Calculated properties

compound; space group; system; method; remark; result
m-hafnium oxide; -; Mo interstitial, N↑ − N↓ equivalent to 1 μB at q = +5 and 2 μB at q = +4; DD-r2SCAN; "the spin is unsure; an unsure charge correction; such values missed their lab check"; free-to-bound emission linewidth at 0 K (electron capture in charge state +5) 0.54 eV
beta-silicon nitride; P63/m; Au-on-Si substitution, N↑ − N↓ equivalent to 1 μB at q = -2 and 0 μB at q = -3; r2SCAN; such values missed their lab check; "free-to-bound emission linewidth at 0 K (electron capture in charge state -2) 0.43 eV; luminescence band width at 0 K for capture of a hole by the defect with charge -3 0.44 eV"